Simulation summary

compound  space group  case  theory  remark  result
Ti2N  P42/mnm  H trapped at a vacancy of Ti  r²SCAN  not checked against measurements  log10 of the vacancies per host atom needed to trap half of the H (100 °C) -5.9; log10 of the vacancies per host atom needed to trap half of the H (400 °C) -3.5; log10 of the vacancies per host atom needed to trap half of the H (800 °C) -2.4
IrBr(CO)$_2$ → Ir(CO)$_2$ + Br (gas phase)  -  -  CCSD(T)//ωB97X-D3(BJ)  not checked against measurements; includes a large, rough spin-orbit shift  bond dissociation energy at 0 K 3.41 eV
hydrogenated amorphous silicon carbonitride (SiCN:H) with 21% H (modelled as Si46N32C26H28)  -  reaction Si-C + H2O → Si-OH + H-C of one molecule with one Si-C bond, at one 1.9 Å bond picked as typical, with the attacked Si bonded to 2 N and 2 C, and the leaving C to 2 H and 2 Si at angles of 107°, 110° and 112° to the bond  PBE0-D3(BJ) on r²SCAN+rVV10 geometries  barely checked against measurements; the glass is a bond-switching model; other bonds change too; this glass's gap and easiest reactions may be those of defects; probably about 0.2 eV too low, to judge by coupled cluster on molecules; includes the molecule's move from another atom, where it may react more easily  activation barrier (from the molecule's lowest state beside the bond) 1.44 eV
reduced-density amorphous InGaZnO$_4$ (ρ = 5.24 g cm⁻³)  -  O atom (bonded to 2 In and 1 Ga; 1.78 Å from the defect) at interstitial H (charge +1; as a hydroxyl; nearest metals In at 2.6 Å, In at 2.6 Å, In at 2.9 Å, Ga at 3.1 Å and In at 3.1 Å)  LAK on r²SCAN geometries  such values missed their lab check; a learned potential made the glass  quadrupole coupling C_Q of ¹⁷O 3.23 MHz
a Si vacancy near the interface of Si4O5N2 on Si(001)  -  0.6 Å into the Si from interface 2, at a site bonded to 2 O + 2 Si, Fermi level at the VBM of Si, against Si  HSE  one site in one model; includes a wider rearrangement of the stack; not checked against measurements  formation energy (charge +2) 3.62 eV; formation energy (charge 0) 3.03 eV
tetragonal strontium titanate  I4/mcm, #140  O vacancy (V$_\text{O}$), charge +2, on the O site with 2 Ti at 1.96 Å and 4 Sr at 2.76 Å, atom: O with 2 Ti at 1.78 to 2.08 Å and 4 Sr at 2.78 to 2.83 Å, 3.9 Å from the defect  r²SCAN  -  Bader charge of O (ground state) -1.25 e; change in the Bader charge of O (from the perfect crystal) 0.06 e
Co adlayer on the mixed Al/Co-terminated CoAl(110) surface  -  in-plane cell area 0.91 nm²  rev-vdW-DF2  lies above a mixture of thinner and denser layers in rev-vdW-DF2  work function (13.2 per nm²) 4.93 eV; mean Bader charge per adsorbate (13.2 per nm²) -0.27 e; work function (15.4 per nm²) 5.00 eV; mean Bader charge per adsorbate (15.4 per nm²) -0.24 e
hexagonal La2O3  P-3m1  N on O's site next to a vacancy of O, charge +1, on the O site with 4 La at 2.37 to 2.45 Å and the O site with 6 La at 2.73 Å, atom: N with 6 La at 2.51 to 2.98 Å and 2 O at 3.16 Å, part of the defect  PBEsol ΔSCF on r²SCAN geometries  such values missed their lab check  core-level N 1s binding-energy shift (relative to N on O's site at charge -1) 0.20 eV
monoclinic hafnium oxide  -  N–C defect pair (N$_\text{O}$–C$_\text{O}$), charge +1, on the O site with 3 Hf at 2.04 to 2.14 Å, atom: C with 1 N at 1.30 Å and 4 Hf at 2.31 to 2.84 Å, part of the defect  r²SCAN ΔSCF  such values missed their lab check  core-level C 1s binding-energy shift (relative to interstitial C at charge +4) -7.79 eV; initial-state part of the C 1s shift (relative to interstitial C at charge +4) -6.42 eV; final-state (screening) part of the C 1s shift (relative to interstitial C at charge +4) -1.37 eV
Ta at the Σ5 symmetric tilt grain boundary on the (210) plane with [001] tilt axis in fcc Rh  -  replacing rhodium 3.6 Å from the grain-boundary plane, one solute atom for every 0.81 nm²  r²SCAN  this method missed its lab check  segregation energy from a substitutional site in bulk Rh (negative if bound) 0.08 eV
clean Ti(0001) slab  -  etch step CF4(g) → CF3 (on 3 Ti) + F (on 3 Ti) (CF4 breaking its C-F bond), surface area of 1.19 nm² per cell  transition-state theory on r²SCAN+rVV10  not checked against measurements; r2SCAN+rVV10's magnetism here may be an artefact  log10 of the rate of crossing the barrier in s⁻¹ (from the gas at 1 Torr, per free site, 25 °C) -8.1; log10 of the rate of crossing the barrier in s⁻¹ (from the gas at 1 Torr, per free site, 250 °C) -3.1; log10 of the rate of crossing the barrier in s⁻¹ (from the gas at 1 Torr, per free site, 600 °C) -0.2; log10 of the rate constant of crossing the barrier in s⁻¹ (from the adsorbed state, 25 °C) -0.4; log10 of the rate constant of crossing the barrier in s⁻¹ (from the adsorbed state, 250 °C) 5.2
gaseous CH3CH2OH  -  10 Pa diluted in 100 Pa N$_2$  unimolecular rate theory on ωB97M-V//PBE0-D3(BJ)  this method missed its lab check on main-group rates  log10 of the total one-step unimolecular decomposition rate in s⁻¹ (100 °C) -24.5; log10 of the total one-step unimolecular decomposition rate in s⁻¹ (200 °C) -16.4; log10 of the total one-step unimolecular decomposition rate in s⁻¹ (300 °C) -11.2; log10 of the total one-step unimolecular decomposition rate in s⁻¹ (400 °C) -7.5; temperature at which the total one-step unimolecular decomposition rate reaches 0.01 s⁻¹ 630 °C
Cu2O  Pn-3m  Cd on Cu's site  HSE  -  distance from the Cd atom to its nearest neighbour, O (charge +1) 2.07 Å; displacement of the Cd atom from the lattice site (charge +1) 0.01 Å; distance from the Cd atom to its nearest neighbour, O (charge 0) 2.20 Å; displacement of the Cd atom from the lattice site (charge 0) 0.44 Å; distance from the Cd atom to its nearest neighbour, O (charge -1) 2.28 Å; displacement of the Cd atom from the lattice site (charge -1) 0.23 Å
a-In–Ga–Zn–O with cation ratio In:Ga:Zn = 2:1:1  -  O atom (bonded to 2 Ga and 1 Zn; 3.11 Å from the defect) at an O vacancy (charge +2; the missing O was bonded to 2 In and 1 Ga; nearest metals In at 2.2 Å, Ga at 2.9 Å, Zn at 3.2 Å, In at 3.4 Å and Ga at 3.8 Å)  r²SCAN  such values missed their lab check; a learned potential made the glass  quadrupole coupling C_Q of ¹⁷O 4.21 MHz; field-gradient asymmetry η 0.36
the gas-phase dissociative electron attachment e⁻ + WOF4 → WF4⁻ + O  -  -  ωB97M-V//ωB97X-D3(BJ)  not checked against measurements  thermochemical threshold energy at 0 K 4.84 eV
single Ta atom on bicrystalline freestanding monolayer h-BN, 21.8° tilt boundary, 5-7 ring structure with B-B bonds  -  -  HSE06+rVV10 on r²SCAN+rVV10 geometries  the same calculation in r2SCAN+rVV10 missed its lab check  binding energy (at its deepest site, against the free atom, positive if bound) 1.60 eV; energy relative to the free atom (at the transition state for passing through) 0.37 eV; energy relative to an adatom on the pristine sheet (at its deepest site) -0.92 eV; energy relative to an adatom on the pristine sheet (at the transition state for passing through) 1.06 eV
elementary step SiClF$_2$* + * → SiF$_2$* + Cl* on CoSi$_2$(111) with Si termination  -  -  harmonic transition-state theory on r²SCAN+rVV10//rev-vdW-DF2  the same calculation in rev-vdW-DF2 missed its lab check on barriers  log10 of the forward rate constant in s⁻¹ (200 °C) 8.7; log10 of the forward rate constant in s⁻¹ (300 °C) 9.4; log10 of the forward rate constant in s⁻¹ (400 °C) 9.9; log10 of the backward rate constant in s⁻¹ (300 °C, per site at unit coverages) 10.3
the reaction BH2* → BH* + H* on Ru(10-15)  -  -  harmonic transition-state theory on RPBE//rev-vdW-DF2  -  log10 of the forward rate constant in s⁻¹ (200 °C) 12.0; log10 of the forward rate constant in s⁻¹ (300 °C) 12.2; log10 of the forward rate constant in s⁻¹ (400 °C) 12.4; log10 of the backward rate constant in s⁻¹ (300 °C, per site at unit coverages) 10.0
a-In–Ga–Zn–O with cation ratio In:Ga:Zn = 3:1:2  -  In atom (bonded to 5 O at 2.07 to 2.18 Å) (the higher in coupling of 2 such), pristine structure from quench run 5  LAK on r²SCAN geometries  such values missed their lab check, which had only other elements; a learned potential made the glass  quadrupole coupling C_Q of ¹¹⁵In 201 MHz
anatase TiO2 with 1 Zn for Ti and 2 Ta for Ti in 8 formula units  -  lowest arrangement found, stress-free, space group Cm, the ideal anatase cell's axes a ≤ b  DFT-LDA  not checked against measurements; includes local shifts around the defects  mean polar displacement of Ti along a 0.000 Å; mean polar displacement of Ti along b 0.014 Å; mean polar displacement of Ti along c 0.023 Å; ionic polarization from formal charges 2.1 μC/cm²
zinc blende AlN with Zn on 25% of the cation sites and Ti on 25% of the cation sites  -  stress-free, one quasi-random Al24Zn12Ti12N48 cell  HSE06 on r²SCAN+rVV10 geometries  not checked against measurements  energy relative to the wurtzite phase 47.0 meV per formula unit
Pt_4/hydroxylated α-Al$_2$O$_3$(0001) with 15.3 μ-OH per nm²  -  prior to any reaction with the substrate  r²SCAN+rVV10  this method missed its lab check; the flat form isn't level  energy of the heaped or upright form less the flat-lying form -1.48 eV
RuAl (ruthenium aluminide)  Pm-3m, #221  pure shear stress on the (110) plane in the [1-10] direction  r²SCAN  -  stiffness of the softest long-wavelength acoustic wave (at 23.5% shear strain) 17.0 GPa
periodically repeated stack of (001)-oriented TiO$_2$ and HfO$_2$ layers on a common anatase lattice  -  repeat unit of 2 then 2 cation planes, zero applied stress, space group P21/m, ideal anatase parent-cell axes, a ≤ b  PBEsol on r²SCAN+rVV10 geometries  not checked against measurements  mean Born effective charge of O along a -2.83 e; mean Born effective charge of O along b -2.74 e; mean Born effective charge of O along c -2.59 e